DFT results

Crystal	Space group	System	Functional	Remark	Result	experiment
monoclinic KAsF4	C2	-	PBEsol	doubtful	cell length a 7.777 Å; average nearest-neighbour interatomic distance 1.994 Å	-
hexagonal ScSe	P-6m2	-	r²SCAN	-	cell length a 3.666 Å; lattice constant c 3.547 Å; crystal density 4.986 g/cm³; average nearest-neighbour interatomic distance 2.761 Å	-
hcp Re	-	-	r²SCAN	-	cell length a 2.758 Å; lattice constant c 4.466 Å; crystal density 21.02 g/cm³; average nearest-neighbour interatomic distance 2.742 Å; average bond length from Re to its 12 closest atoms 2.750 Å	a = 2.761, c = 4.458 Å (hexagonal), density = 21 g/cm³ (hex)
Ti3MnFe2	P4/mmm	at 8 GPa	r²SCAN	-	cell length a 2.910 Å; lattice constant c 8.774 Å; crystal density 6.932 g/cm³; average nearest-neighbour interatomic distance 2.521 Å; minimum first-shell distance around Mn 2.532 Å; longest Mn–neighbour distance in the first coordination sphere 2.532 Å	-
trigonal HfZr2S5Se	P3m1	-	r2SCAN+D3(BJ)	-	cell length a 3.676 Å; lattice constant c 17.74 Å; crystal density 4.801 g/cm³; average nearest-neighbour interatomic distance 2.569 Å	-
rhombohedral Sc2ZnO4	R3m	-	r²SCAN	-	cell length a 3.371 Å; lattice constant c 26.07 Å; crystal density 4.257 g/cm³; average nearest-neighbour interatomic distance 2.013 Å	-
trigonal Ge2Si	P-3m1	-	r²SCAN	-	cell length a 3.953 Å; lattice constant c 9.677 Å; crystal density 4.396 g/cm³; average nearest-neighbour interatomic distance 2.412 Å; minimum first-shell distance around Ge 2.404 Å; longest Ge–neighbour distance in the first coordination sphere 2.448 Å	-
trigonal CsRb3K2As2	P3m1	-2% [0001] uniaxial strain	r²SCAN	-	cell length a 5.923 Å; lattice constant c 10.83 Å; crystal density 3.115 g/cm³; average nearest-neighbour interatomic distance 3.501 Å; minimum first-shell distance around As 3.420 Å; longest As–neighbour distance in the first coordination sphere 3.887 Å	-